Computed values

Q: What does PET-OMat-S (machine-learned potential) give for the P_S defect in a sheet of WSSe (on 1 of 12 sublattice sites)?
A: The substitution energy is 1.2 eV.

Q: What does revTPSS give for a 2D form of 3R-molybdenum diselenide (R3m) (3-layer) (remark: doubtful)?
A: The ionization energy is 4.9 eV.

Q: What does PBE give for the (100) surface of PVO4 (I-4) (7.9 Å film)?
A: The magnetic moment is 0.3 μB/atom.

Task: estimate the PBE result for the (010) surface of K2CuAs (Cmcm) (7.6 Å film).
Answer: work function φ 1.8 eV